Simulation summary

With DFT (LDA), we obtain for the point defect P_S (site 3 of 4) in Pb5Sn2S4Se3 (#44) (P doping level: 12.5%) a computed occupied-unoccupied gap of 0.000 eV. With WC, we obtain for a neutral Cu interstitial in HgZnSeTe (R3m) (28-atom cell) a computed occupied-unoccupied gap of 0.000 eV.